First-principles data

With HSE06, we obtain for Cs2PbS2O8 in R-3m a theoretical band gap of 5.89 eV.

Calculations on W2GeP in P4mm with HSEsol yield a volume of 14.1 Å³ per atom.